First-principles data

Crystal & Space group & Case & Functional & Remark & Result \\
\hline
1T-platinum(IV) selenide & - & - & r2SCAN+D3(BJ) & - & near-Fermi-level density of states (DOS, window half-width ≈ 0.2 eV) 0.161 states/eV per atom; Fermi velocity averaged over the Fermi surface 3.409 10⁵ m/s \\
Hf2 Nb1 S3 Te3 & P3m1 & -3% (0001) biaxial strain & HSE06+D3(BJ) & - & near-Fermi-level density of states (DOS, window half-width ≈ 0.2 eV) 0.346 states/eV per atom \\
Bi2 Hg1 Sn1 & Fm$\bar{3}$m & - & revTPSS & doubtful & near-Fermi-level density of states (DOS, window half-width ≈ 0.2 eV) 0.654 states/eV per atom; Fermi velocity averaged over the Fermi surface 8.267 10⁵ m/s \\
Re2 S1 Se1 Te2 & R3m & - & rVV10 & - & near-Fermi-level density of states (DOS, window half-width ≈ 0.2 eV) 0.926 states/eV per atom \\
Al1 Ir3 & I4/mcm & at 15 gigapascals & LAK & - & near-Fermi-level density of states (DOS, window half-width ≈ 0.2 eV) 0.612 states/eV per atom \\
Hf4 N4 V1 Zr1 & Cm & - & v2-sregTM & - & near-Fermi-level density of states (DOS, window half-width ≈ 0.2 eV) 0.475 states/eV per atom \\
In4 V5 & I4/mmm & - & LDA & - & near-Fermi-level density of states (DOS, window half-width ≈ 0.2 eV) 0.668 states/eV per atom \\
Nb3Au & Pm-3n & - & rSCAN & - & near-Fermi-level density of states (DOS, window half-width ≈ 0.2 eV) 1.443 states/eV per atom \\
Ti2NbMn3 & P4/mmm & - & MS-B86bl & doubtful: the k-mesh, or the interpolation on it, may be too coarse & near-Fermi-level density of states (DOS, window half-width ≈ 0.2 eV) 0.964 states/eV per atom \\
Au1 Ni1 Pd4 Sn2 & Pmmm & - & r2SCAN & - & near-Fermi-level density of states (DOS, window half-width ≈ 0.2 eV) 0.460 states/eV per atom \\
Cr2 Ga2 Se5 & P$\bar{3}$m1 & - & BEEF-vdW & - & near-Fermi-level density of states (DOS, window half-width ≈ 0.2 eV) 0.400 states/eV per atom; largest atomic spin magnetic moment 3.683 Bohr magnetons \\
fluorite-type AuIn$_{2}$ & - & uniaxial strain ∥ [111]: -0.75% & SCAN+rVV10 & - & near-Fermi-level density of states (DOS, window half-width ≈ 0.2 eV) 0.281 states/eV per atom; Fermi velocity averaged over the Fermi surface 12.78 10⁵ m/s; strain energy E$_{s}$ -0.595 meV/atom; uniaxial tensile stress (negative in compression) -0.426 GPa \\